[HSE06] Ca2ScMoO6 in C2/m, no. 12, Ta replacing Mo, sublattice concentration 1/4 (remark: doubtful: it includes the strain energy of another functional's geometry): substitution energy E_sub = -4.18 eV
[PBEsol] D019 Ti3Sn, Na replacing Sn, sublattice concentration 1/6: substitution energy E_sub = 4.05 eV
[r²SCAN] Cd5HgSe4Te2 in Cm, no. 8, Bi replacing Te (next to 3 Cd and 1 Hg), sublattice concentration 1/6 (remark: doubtful): substitution energy E_sub = 1.89 eV
[SOGGA] Nb6Zn7 in R-3m, no. 166, Zr replacing Nb (15-fold site), sublattice concentration 1/24 (remark: doubtful: it includes the strain energy of another functional's geometry): substitution energy E_sub = -0.24 eV
[SevenNet-l3i5 (machine-learned potential)] Na2YBiTe4 in P2/m, Pb substituting for Bi, 1 in 4: substitution energy E_sub = -0.22 eV
[SCAN] Hg2GeTe4 in I-4, Au substituting for Hg (site 2 of 2), 1 in 10 (remark: doubtful: it includes the strain energy of another functional's geometry): substitution energy E_sub = 0.35 eV
[r²SCAN] Ti5Pt3 in P-4m2, no. 115, Co replacing Pt (12-fold site), sublattice concentration 1/12: substitution energy E_sub = 1.99 eV
[r2SCAN+D3(BJ)] Nb5Te in C2/m, no. 12, I replacing Te, sublattice concentration 1/4: substitution energy E_sub = 1.73 eV
[HSE06] Sr2Rh3PtGa4 in P-4m2, no. 115, Zn replacing Ga (site 2 of 3), sublattice concentration 1/16: substitution energy E_sub = 0.47 eV
[r²SCAN] Hf3Te2 in I4/mmm, no. 139, vanadium replacing Hf (10-fold site), sublattice concentration 1/15 (remark: doubtful: it includes the strain energy of another functional's geometry): substitution energy E_sub = 0.74 eV
[HSE06] Sr2GeO4 (strontium orthogermanate) in P21/c, no. 14, Se replacing O (site 1 of 4), sublattice concentration 1/16: substitution energy E_sub = 3.22 eV
[r²SCAN] Ca2RhNi3Sb4 in C222, no. 21, Pd replacing Ni (4-fold site), sublattice concentration 1/9: substitution energy E_sub = -0.83 eV
[PBEsol] SrPt4P6 in C2/c, no. 15, La replacing Sr, sublattice concentration 1/4: substitution energy E_sub = -0.39 eV
[HSE06] ordered In0.25Ga0.75As0.75Sb0.25 in P3m1, no. 156, Ge replacing Ga (next to 1 As and 3 Sb), sublattice concentration 1/12 (remark: doubtful: it includes the strain energy of another functional's geometry): substitution energy E_sub = 1.28 eV
[PBEsol] Li2ThTl2S4 in C2/m, no. 12, Cl replacing S (next to 1 Li), sublattice concentration 1/16: substitution energy E_sub = 0.38 eV
[r²SCAN] ordered InTe0.5Se0.5 in R-3m, no. 166, P replacing Se, sublattice concentration 1/7: substitution energy E_sub = 0.65 eV
[PET-MAD-S 1.6 (machine-learned potential)] ordered La3SnTe1.5S0.5 in P-1, no. 2, Sr replacing La (next to 2 S, 1 Sn and 3 Te), sublattice concentration 1/18: substitution energy E_sub = -0.08 eV
[PBEsol] NbV4B6 in Cmmm, no. 65, Mo replacing vanadium (site 2 of 2), sublattice concentration 1/16: substitution energy E_sub = 0.57 eV
[r²SCAN] Sr5Pd2In in Fmmm, no. 69, La replacing Sr (3-fold site), sublattice concentration 1/20: substitution energy E_sub = -0.08 eV
[PBEsol] Sr2V2O7 (distrontium divanadate) in C2/m, no. 12, Ta replacing vanadium, sublattice concentration 1/6: substitution energy E_sub = -0.81 eV
[MACE-MPA-0 (machine-learned potential)] Cs2SiH6 in Fm-3m, Ga substituting for Si, 1 in 8: substitution energy E_sub = 1.60 eV
[MS0] ZnSnSb2 (zinc tin antimonide) in I-42d, no. 122, Li replacing Zn, sublattice concentration 1/8 (remark: doubtful: it includes the strain energy of another functional's geometry): substitution energy E_sub = -0.12 eV
[vdW-DF2] MgIrO4 in Pnc2, S substituting for O (next to 2 Ir and 1 Mg), 1 in 16 (remark: doubtful: it includes the strain energy of another functional's geometry): substitution energy E_sub = 2.17 eV
[HSE06] Pt5GaBi in P4/mmm, no. 123, Sb replacing Bi, sublattice concentration 1/4: substitution energy E_sub = -0.95 eV
[MACE-MPA-0 (machine-learned potential)] Ta2WMo in Fm-3m, Mn substituting for Mo, 1 in 8: substitution energy E_sub = -0.08 eV
[rev-vdW-DF2] Ru3Sn7 in Im-3m, Si substituting for Sn (7-fold site), 1 in 28 (remark: doubtful: it includes the strain energy of another functional's geometry): substitution energy E_sub = 0.13 eV
[HSE06] Ta2CuAl5 in P4/mmm, no. 123, Zn replacing Cu, sublattice concentration 1/4 (remark: doubtful: it includes the strain energy of another functional's geometry): substitution energy E_sub = -0.73 eV
[r2SCAN+D3(BJ)] VSn2TaSe8 in P2/m, no. 10, Te replacing Se (next to 1 Sn and 2 Ta), sublattice concentration 1/16: substitution energy E_sub = 0.64 eV
[vdW-DF-cx] Ba2GaSn6 in Fm-3m, no. 225, Ge replacing Ga, sublattice concentration 1/4 (remark: doubtful: it includes the strain energy of another functional's geometry): substitution energy E_sub = 0.14 eV
[HSE06] Ta5Rh in P4/mmm, Nb substituting for Ta (site 2 of 3), 1 in 20: substitution energy E_sub = 0.11 eV
[HSE06] ordered Sn0.5Ge2.5C in Cm, no. 8, B replacing C (next to 4 Ge), sublattice concentration 1/8: substitution energy E_sub = -1.29 eV
[r²SCAN] Ag9Cu3Sn4 in Pm, Sb substituting for Sn (site 4 of 4), 1 in 8: substitution energy E_sub = 0.10 eV